According to r2SCAN+rVV10, a film of aluminum (110) on lanthanum yttrium oxide (001), fit 3 has a shortest distance across of 1.78 Å and an interface dipole of 2.04 eV.
At the r2SCAN+rVV10 level, a film of tungsten disulfide (0001) on barium orthovanadate (0001) shows a work of separation of 0.324 J/m², a shortest distance across of 3.49 Å and an interface dipole of 0.422 eV.
At the r2SCAN+rVV10 with HSE06 band edges level, P-3m1 Pr2O3(0001) on P42/mnm SnO2(100) (remark: 4f levels left out) shows a valence offset (film less substrate) of -0.240 eV and a conduction offset (film less substrate) of 2.10 eV.
At the r2SCAN+rVV10 level, a film of tantalum hemicarbide (0001) on aluminum nitride (0001)A, fit 2 shows a shortest distance across of 2.07 Å and an interface dipole of 0.102 eV.
According to r2SCAN+rVV10 with HSE06 band edges, a MgPd (100)/Sr3Ti2O7 (001) Schottky contact (remark: this method failed a lab check: a barrier's change between two metals on one substrate) has an electron barrier of 1.00 eV and a hole barrier of 2.45 eV.
At the r2SCAN+rVV10 level, zinc (0001) deposited on beryllium aluminate (100) shows a spacing of 1.96 Å.
At the r2SCAN meta-GGA level, AlSiP [P3m1] shows a density of 2.32 g/cm³, an energy above competing phases of 58 meV/atom and a cohesive energy of 4.32 eV/atom.
According to r2SCAN+rVV10, a film of calcium molybdate (112) on silver thioarsenate (010) has a work of separation of 0.486 J/m², a shortest distance across of 2.53 Å and an interface dipole of -0.103 eV.
According to r2SCAN+rVV10, a film of RbLuS2 (0001) on gallium phosphide (111)B has a work of separation of 0.590 J/m², a shortest distance across of 3.40 Å and an interface dipole of -3.27 eV.
At the r2SCAN+rVV10 with HSE06 band edges level, a bilayer with Mo0.25W0.75Te2 on top of molybdenum ditelluride (remark: this method failed a lab check: barrier for holes) shows a hole barrier from the lower sheet into the upper of -0.270 eV.
At the r2SCAN+rVV10 level, Cmcm Ta3N5(001) on R-3m B6P(01-12) shows a work of separation of 3.36 J/m², a shortest distance across of 1.50 Å and an interface dipole of -2.07 eV.
At the r2SCAN meta-GGA level, MgNbRu2 [P4/mmm] shows a theoretical band gap of 0.00 eV.
At the r2SCAN+rVV10 level, Pm-3m TiRe(110) on Pm-3m NbRh3(110) shows a work of separation of 5.00 J/m², a shortest distance across of 2.41 Å and a contact potential of 0.390 eV.
According to r2SCAN+rVV10, a film of Ti2AlN (0001) on TbZn (110), fit 3 has a work of separation of 3.30 J/m², a shortest distance across of 2.61 Å and a contact potential of 1.18 eV.
According to r2SCAN meta-GGA, ordered Mg0.2Zn0.8Se [P3m1] has a volume of 23.4 Å³ per atom.
At the r2SCAN+rVV10 level, a film of beryllium aluminate (100) on hexagonal molybdenum disulfide (0001) shows a work of separation of 0.616 J/m², a shortest distance across of 2.46 Å and an interface dipole of 0.584 eV.
At the r2SCAN+rVV10 with HSE06 band edges level, a bilayer with CaFI on top of molybdenum sulfide selenide (remark: this method failed a lab check: barrier for holes) shows a hole barrier from the lower sheet into the upper of 0.747 eV.
At the r2SCAN+rVV10 level, Zn2GaO2N [P63mc] shows a density of 5.91 g/cm³, an energy above competing phases of 4 meV/atom and a cohesive energy of 4.17 eV/atom.
According to r2SCAN+rVV10, a film of titanium nitride (100) on sodium sulfide (110), fit 2 (remark: this method failed a lab check: work of separation) has a work of separation of 0.483 J/m².
According to r2SCAN+rVV10, a film of Ta2AlC (0001) on Ta4AlC3 (0001) has a work of separation of 6.44 J/m², a shortest distance across of 3.03 Å and a contact potential of 0.148 eV.
According to r2SCAN with hybrid band edges, the interface between In0.8Ta0.2O1.7 and gallium nitride (remark: a learned potential made the glass) has a hole barrier of 1.27 eV.
According to HSE06+SOC, the aluminum phosphide/gallium phosphide interface, coherently strained to (110)-oriented Al0.125Ga0.875P has an electron barrier from the first layer into the second of 0.605 eV, a hole barrier from the first layer into the second of -0.588 eV, a theoretical first layer's gap of 2.20 eV and a theoretical second layer's gap of 2.22 eV. In the lab, the interface of AlP with GaP (zincblende) shows a valence band offset of 0.55 eV (GaP's edge is the higher).
At the r2SCAN+rVV10 with HSE06 band edges level, 1L-WSSe (Se side down) supported on nickel disilicide (110) (remark: this method failed a lab check: a barrier's change between two contacts, against spectra) shows an electron barrier of 1.47 eV and a hole barrier of 0.461 eV.
According to r2SCAN+rVV10, a film of germanium selenide (100) on Cu3AsS4 (010) has a work of separation of 0.350 J/m², a shortest distance across of 2.47 Å and an interface dipole of -0.242 eV.